[HSE06 on r2SCAN geometries] amorphous indium gallium oxide with an atomic In:Ga ratio of 1:5, In atom (bonded to 5 O; 3.88 Å from the defect) at interstitial H (charge -1; as H on metal; nearest metals Ga at 1.6 Å, Ga at 2.0 Å, Ga at 2.4 Å, In at 3.1 Å and Ga at 3.2 Å) (remark: such values missed their lab check, which had only other elements; a learned potential made the glass; usually not the lowest form at this charge): nuclear quadrupole interaction constant C_Q(¹¹⁵In) = 176 MHz
[r2SCAN+rVV10] hydroxylated α-cristobalite SiO2(101) (single silanols, 4.9 OH/nm²), band of the O-H stretch of weakly hydrogen-bonded OH bonded to Si (one mode per cell) at the reacting site before the step O-H* + Hf(MeCp)2Me(OMe) → O-Hf(MeCp)2(OMe)* + CH4, cell area 1.6 nm² (remark: not checked against measurements): IR intensity per cell from the dynamic dipole normal to the surface = 18 km/mol